nitrogen vacancy near the SiO2/GaN(1-100) interface, z = 0.6 Å into GaN, with z = 0 at interface 2, site surrounded by 3 Ga and 1 Si nearest neighbours by DFT-HSE06 (remark: one site in one model; the defect moves or rebonds away from this site) -> net spin moment (charge state +3) 0.00 μB, shortest distance across the vacancy, Ga-Ga (charge state +3) 3.07 Å
Pd substituting for Mo in free-standing monolayer 2H-MoS2 by DFT-HSE06 (remark: may be a broken-symmetry spin state; such sites, shapes and spins missed their lab check) -> net spin moment (charge -2) 0.0 μB
Hf interstitial inside the layer of free-standing monolayer 1T-HfSe2 by DFT-HSE06 (remark: the same atoms are lower as another defect; such sites, shapes and spins missed their lab check) -> net spin moment (charge +2) 0.0 μB, net spin moment (charge +1) 1 μB
O interstitial near the amorphous HfO2/amorphous InGaZnO4 interface, 1.4 Å from interface 1 in a-InGaZnO4, bonded to 1 O for q = +2 and to 1 Ga + 3 Zn for q = -2 by DFT-HSE06 (remark: one site in one model; the defect moves or rebonds away from this site) -> net spin moment (charge state 0) 0.00 μB, length of the O atom's shortest bond, to Ga (charge state 0) 1.837 Å, intrinsic atomic orbital (IAO) charge of the O atom (charge state 0) -1.10 e
an O vacancy near the interface of Al2O3 on Al0.25Ga0.75N(0001), 0.8 Å into the amorphous Al2O3 from interface 1, the Ga face, (0001), of Al0.25Ga0.75N against Al2O3, at a site bonded to 2 Al + 1 Ga by DFT-HSE06 (remark: one site in one model) -> net spin moment (charge state +2) 0.00 μB, shortest distance across the vacancy, Al-Al (charge state +2) 3.42 Å
S-substitutional Sb in freestanding ML 1T-SnS2 by DFT-HSE06 (remark: such sites, shapes and spins missed their lab check) -> net spin moment (charge +2) 1 μB, distance from the Sb atom to its nearest neighbour, S (charge +2) 2.48 Å, Bader charge of the Sb atom (charge +2) 0.49 e, net spin moment (charge +1) 0.0 μB, distance from the Sb atom to its nearest neighbour, S (charge +1) 2.54 Å, Bader charge of the Sb atom (charge +1) 0.32 e
O interstitial near the amorphous HfO2/amorphous In3GaZn2O8 interface, 1.0 Å into the amorphous HfO2 from interface 1, bonded to 1 In + 2 O at charge +2, bonded to 1 Hf + 1 In + 1 Zn at charge -2 by DFT-HSE06 (remark: one site in one model) -> net spin moment (charge state +1) 1 μB, length of the O atom's shortest bond, to O (charge state +1) 1.3 Å, intrinsic atomic orbital (IAO) charge of the O atom (charge state +1) -0.27 e, largest Hirshfeld spin of one atom, on O (charge state +1) 0.54 μB
Si dangling bond (backed by two O and one Si) with B in place of the Si near the interface of SiO2 on Si(110), 1.4 Å deep in a-SiO2, measured from interface 1 by DFT-HSE06 (remark: one site in one model) -> net spin moment (charge state 0) 0.00 μB, length of the B atom's shortest bond, to O (charge state 0) 1.356 Å, intrinsic atomic orbital (IAO) charge of the B atom (charge state 0) 0.42 e
O vacancy with added N near the amorphous SiO2/amorphous InGaZnO4 interface, 3.3 Å deep in a-InGaZnO4, measured from interface 1 by DFT-HSE06 (remark: one site in one model) -> net spin moment (charge state -1) 0.00 μB, length of the N atom's shortest bond, to Ga (charge state -1) 1.87 Å, intrinsic atomic orbital (IAO) charge of the N atom (charge state -1) -1.30 e
nitrogen vacancy (V_N) in the vicinity of the Si3N4/Si(111) interface, site in the amorphous Si3N4 film, 3.6 Å off interface 2, CN = 3 (Si) by DFT-HSE06 (remark: one site in one model; the carrier is trapped on other atoms nearby) -> net spin moment (charge state 0) 1 μB, shortest distance across the vacancy, Si-Si (charge state 0) 2.58 Å, largest Hirshfeld spin of one atom, on Si (charge state 0) 0.43 μB
one B atom on free-standing monolayer h-BN with a divacancy, atom at the site where it lands by RPBE-D3(0) on r2SCAN+rVV10 geometries -> net spin moment 1 μB
an O vacancy with added 2 H near the interface of amorphous HfO2 on amorphous SiO2, 0.3 Å into the amorphous HfO2 from interface 1 by DFT-HSE06 (remark: one site in one model) -> net spin moment (charge state -1) 1 μB, largest Hirshfeld spin of one atom, on Hf (charge state -1) 0.35 μB
O vacancy with 2 N in place of 2 O beside it near the interface of amorphous HfO2 on amorphous In2O3, 1.3 Å deep in a-In2O3, measured from interface 1 by DFT-HSE06 (remark: one site in one model) -> net spin moment (charge state +3) 1 μB, largest Hirshfeld spin of one atom, on N (charge state +3) 0.54 μB
interstitial C near the SiO2/4H-SiC interfaces on both polar faces, 0.9 Å into the amorphous SiO2 from interface 1, the Si face, (0001), of 4H-SiC against SiO2, bonded to 1 C + 1 O + 1 Si at charge +2, bonded to 1 C + 2 Si at charge -2 by DFT-HSE06 (remark: one site in one model; the defect moves or rebonds away from this site) -> net spin moment (charge state +2) 0.00 μB, length of the C atom's shortest bond, to C (charge state +2) 1.349 Å, intrinsic atomic orbital (IAO) charge of the C atom (charge state +2) -0.05 e
O vacancy with extra H and F, near the a-HfO2/a-InGaZn4O7 interface, 0.2 Å deep in a-HfO2, measured from interface 1 by DFT-HSE06 (remark: one site in one model) -> net spin moment (charge state 0) 0.00 μB
a Si dangling bond (backed by two N and one O) with As in place of the Si near the interface of SiO2 on Si3N4, 0.7 Å into the amorphous Si3N4 from interface 2 by DFT-HSE06 (remark: one site in one model) -> net spin moment (charge state -2) 0.00 μB, length of the As atom's shortest bond, to N (charge state -2) 1.807 Å, intrinsic atomic orbital (IAO) charge of the As atom (charge state -2) 0.47 e